First-principles data

formula & case & theory & result \\
\hline
TS2 for Sc–O bond cleavage in Sc(OH)$_{2}$(H$_{2}$O)-OSc(OH)$_{2}$(H$_{2}$O) (Sc$_{2}$O$_{3}$ cluster model) by aqueous HF$_{2}$⁻ & 3 further explicit waters, etchant at 1 mol/L, a path on which the metal first binds the new group; at this point: Sc-F forms & B3LYP-D4/C-PCM & scandium–oxygen separation along the bond to the leaving group 2.147 Å; absolute value of the imaginary frequency 98 cm^-1; length of the partially formed Sc-F bond 3.103 Å; ∠(forming bond, bond to LG) 83 ° \\
2nd TS of Sc-O scission in Sc$_{2}$O$_{3}$ wet etching (etchant H$_{3}$PO$_{4}$, water solvent, cluster model Sc(OH)$_{2}$(H$_{2}$O)-OSc(OH)$_{2}$(H$_{2}$O)) & 3 further explicit waters, etchant at 1 mol/L, a path on which the metal first binds the new group; at this point: Sc-O breaks & B3LYP-D4/C-PCM & scandium–oxygen separation along the bond to the leaving group 3.075 Å; absolute value of the imaginary frequency 98 cm^-1 \\
second reaction intermediate (IM2) in the aqueous-phase Sc–O scission of the Sc$_{2}$O$_{3}$ model cluster Sc(OH)F(H$_{2}$O)-OSc(OH)$_{2}$(H$_{2}$O) by H$_{3}$PO$_{4}$ & 3 further explicit waters, etchant at 1 mol/L, a path on which the metal first binds the new group; at this point: with the bond whole and a new group other than water on the metal & B3LYP-D4/C-PCM & scandium–oxygen separation along the bond to the leaving group 2.535 Å \\
2nd TS of Sc-O scission in Sc$_{2}$O$_{3}$ wet etching (etchant H$_{3}$PO$_{4}$, water solvent, cluster model Sc(OH)F(H$_{2}$O)-OSc(OH)$_{2}$(H$_{2}$O)) & 3 further explicit waters, etchant at 1 mol/L, a path on which the metal first binds the new group; at this point: H transfer & B3LYP-D4/C-PCM & scandium–oxygen separation along the bond to the leaving group 2.383 Å; absolute value of the imaginary frequency 840 cm^-1 \\